DFT results

Within r2SCAN, from the optical spectrum, orthorhombic ordered V5Ge1.5Si1.5 (Fmm2) is found to have a plasma energy of the free electrons of 1.48 eV.
Li2Cu2Si (R-3m) was studied in r2SCAN, from the optical spectrum, where its plasma energy of the free electrons equals 6.87 eV.